Computed values

We ran r²SCAN on V6W5Mo (Immm) and found that its N(E) within ~0.4 eV of E_F is 0.867 states/eV per atom.
When Al4Ga12AsN13P2 (#156) (long dopant–dopant distance) is calculated with r²SCAN, the N(E) within ~0.4 eV of E_F is 0.033 states/eV per atom.
We ran HISS on AgAu3 (#139) and found that its N(E) within ~0.4 eV of E_F is 0.217 states/eV per atom.
We ran r²SCAN-L on TiPdNi2Ge2 (P4mm) and found that its N(E) within ~0.4 eV of E_F is 0.816 states/eV per atom, its spin polarization near E_F is -10.15 % and its largest atomic spin magnetic moment is 0.303 μ_B.
We ran PBEsol on neutral antisite cobalt on the nickel sublattice (site 4 of 7) in Ni10PdCo (#44) (supercell size: 36 atoms) and found that its N(E) within ~0.4 eV of E_F is 1.471 states/eV per atom, its spin polarization near E_F is -68.92 %, its total magnetic moment per cell is 26.43 μ_B and its largest atomic spin magnetic moment is 1.813 μ_B.
When Si4CSn3 (#8) is calculated with HISS (remark: doubtful), the N(E) within ~0.4 eV of E_F is 0.228 states/eV per atom.
We ran LDA on Zr2Hf2CN3 (#166) and found that its N(E) within ~0.4 eV of E_F is 0.288 states/eV per atom.
We ran BEEF-vdW on Pd5Ir3 (#65) and found that its N(E) within ~0.4 eV of E_F is 1.365 states/eV per atom.